Calculated properties

Crystal & Case & Theory & Remark & Dopant-induced linear strain normalized to dopant density [Å³] & Computed ΔE$_g$ from dopant-induced strain only [eV] \\
\hline
In2O3 (Ia-3) with Ta on 1.56% of the In sites (4.8×10²⁰ cm⁻³) & periodic array of neutral dopants, site beside 6 O, at the undoped r2SCAN lattice, site symmetry 2 & r²SCAN & not checked against measurements; another form is close in energy, and other methods may prefer it & 2.53 & -0.021 \\